DFT results

Within CCSD(T)//PBE0-D3(BJ), the gas-phase reaction ZnMe(SH) → ZnMe + SH (remark: not checked against measurements) is found to have a bond dissociation enthalpy at 298 K of 368.5 kJ/mol.
the reaction HCl* → Cl* + H* on Si-terminated tetragonal MoSi2(112) precovered with 8.1 Cl per nm² (supercell area of 1.24 nm²) was studied in harmonic transition-state theory on rev-vdW-DF2 (remark: this method missed its lab check on clean surfaces' barriers; the surface itself rearranges; the layer rearranges into a lower form than its reference; the layer has a lower arrangement that the search missed; counts from the reactant's rearranged layer; the top may be too high, as its layer is in a higher form than the reactant's; may include a further rebuilding of the surface), where its log10 of the forward rate constant in s⁻¹ (200 °C) equals 3.0, its log10 of the forward rate constant in s⁻¹ (300 °C) equals 4.4 and its log10 of the forward rate constant in s⁻¹ (400 °C) equals 5.4.
gaseous SiCl2(NCO) (name: dichloro(isocyanato)silicon) was studied in r²SCAN-D4//ωB97X-D3(BJ) (remark: not checked against measurements), where its vertical ionization energy equals 8.96 eV, its adiabatic ionization energy equals 7.76 eV, its vertical electron affinity equals 1.67 eV, its adiabatic electron affinity equals 2.66 eV and its anion vertical detachment energy equals 3.50 eV.
Within one-shot HSE06 on r²SCAN+rVV10 orbitals and geometries, a free-standing (010) film of 6 cation layers cut from polar orthorhombic (Pca21) ZrO2 (polar axis c, at +3% biaxial strain, bare) (remark: this method missed its lab check; it may have no barrier to the lower form; only metastable; the k-mesh can miss a band edge) is found to have an ionisation energy (from the bulk band edge, mean of both faces) of 8.61 eV.
Within RPBE, diffusion of the Si vacancy along the metastable form of the coincidence interface of Si-terminated NiSi2(111) with N-terminated TiN(111) (7:12 surface unit cells, twist angle 10.9°, in-plane strain in TiN of -2.8% and -2.8%) (remark: the same calculation in r2SCAN missed its lab check; an idealized interface; the clean interface may be only metastable) is found to have a segregation energy from the same defect in bulk NiSi2 (negative if bound) of -0.24 eV.
Al migration by the vacancy mechanism in MoP (P-6m2) (on P's site, paired with a vacancy of P, rich limits set by the pure elements or spontaneous vacancies, ignoring other compounds) was studied in RPBE on r²SCAN geometries (remark: the same calculation in r2SCAN missed its lab check; diffusion in real samples may be far faster), where its activation energy of diffusion with equilibrium vacancies (Mo-rich) equals 3.37 eV and its activation energy of diffusion with equilibrium vacancies (P-rich) equals 4.62 eV.
Within DFT (r2SCAN), a Ga atom (bonded to 4 O; 3.94 Å from the defect) at an O vacancy (charge 0; the missing O was bonded to 1 In and 2 Ga; nearest metals Ga at 1.5 Å, Ga at 1.6 Å, In at 2.3 Å, In at 3.5 Å and Ga at 3.6 Å) in In-Ga-O in the amorphous phase (In:Ga at. ratio 1:1) (remark: not checked against measurements; a learned potential made the glass; includes a lasting rearrangement of the glass; with the core hole its sign may differ) is found to have an initial-state Ga 1s binding-energy shift (relative to its element's mean in the defect-free film) of 0.14 eV and an initial-state Ga 1s binding-energy shift (relative to the same atom without the defect) of 0.10 eV.
Within ωB97M(2)//PBE0-D3(BJ), the gas-phase reaction ZnCl(hfac) → ZnCl + hfac (hfac: hexafluoroacetylacetonato) (remark: not checked against measurements) is found to have a bond dissociation enthalpy at 298 K of 420.0 kJ/mol.
the reaction HCOOH* → HCO* + OH* on Ru(0001) precovered with 1.9 (Cp) per nm² (supercell area of 1.59 nm²) was studied in harmonic transition-state theory on optB88-vdW//rev-vdW-DF2 (remark: the same calculation in rev-vdW-DF2 missed its lab check on clean surfaces' barriers; may be too fast, as any rise to the separated fragments isn't counted; a reactant or product has no intact minimum), where its log10 of the forward rate constant in s⁻¹ (200 °C) equals 11.6, its log10 of the forward rate constant in s⁻¹ (300 °C) equals 11.7 and its log10 of the forward rate constant in s⁻¹ (400 °C) equals 11.8.
Within PBE0-D3(BJ)//ωB97X-D3(BJ), the capture of a free electron by vapor-phase B(GeH3)Cl2 with dissociation to BCl2⁻ + GeH3 (remark: not checked against measurements) is found to have a thermochemical threshold energy at 0 K of 2.21 eV.
the second transition state in the aqueous cleavage of the Si-O bond of SiF3-OSi(CH3)3 (a cluster model of a silylated oxide or low-k film) by acid hydrolysis with H3O⁺ (3 further explicit waters, etchant at 1 mol/L, associative path; at this point: H transfer) was studied in ωB97M-V/SMD//B3LYP-D4, where its Si-O Wiberg bond order (bond to the leaving group) equals 0.67, its intrinsic atomic orbital charge on the central Si equals 2.04 e and its intrinsic atomic orbital charge on the leaving O equals -0.98 e.
Within rev-vdW-DF2, NH2 on clean TiN(100) (non-dissociative adsorption, θ = 0.86 nm⁻²) (remark: the same calculation in r2SCAN+rVV10 missed its lab check) is found to have an adsorption energy (negative if bound) of -2.93 eV.
A Ga atom (neighbours O at 1.86, 1.88 and 1.90 Å; H at 1.58 Å; nearest metal Zn at 3.08 Å; 1.58 Å from the defect) at interstitial H (charge -1; as H on metal; nearest metals Ga at 1.6 Å, In at 2.5 Å, Zn at 3.3 Å, Zn at 3.3 Å and In at 3.3 Å) in amorphous In-Ga-Zn oxide (In:Ga:Zn = 2:2:1) was studied in LAK on r²SCAN geometries (remark: such values missed their lab check; a learned potential made the glass; usually not the lowest form at this charge), where its quadrupole coupling C_Q of ⁷¹Ga equals -15.1 MHz and its field-gradient asymmetry η equals 0.41.
gaseous WF5(NHtBu) (name: (tert-butylamido)pentafluorotungsten) was studied in PBE0-D3(BJ)//ωB97X-D3(BJ) (remark: not checked against measurements; the ion is at best metastable), where its adiabatic ionization energy equals 9.22 eV.
Within r²SCAN+rVV10, Ti(OMe)4 adsorbed on fluorinated α-Al2O3(0001), with 15.3 bridging F per nm² (coverage 0.73 per nm², intact) (remark: not checked against measurements; counts from the monomer, though the vapour can be largely dimers) is found to have an adsorption energy (negative if bound) of -0.56 eV.
Within r²SCAN molecular dynamics, the recoil ejection of H from the surface of rearranged form of α-cristobalite SiO2(101) with NH2 (1.63 nm² slab at 0 K, outermost H with 1 bond to substrate N, launched at 5.469 eV along the outward normal, single run) is found to have a magnetic moment within the H's atomic spheres (at 1.81 fs) of 0.00 μB, a magnetic moment within the H's atomic spheres (at 4.56 fs) of 0.25 μB, a magnetic moment within the H's atomic spheres (at 10.46 fs) of 0.36 μB, a magnetic moment within the H's atomic spheres (at 17.38 fs) of 0.38 μB and a magnetic moment within the H's atomic spheres (at 26.19 fs) of 0.38 μB.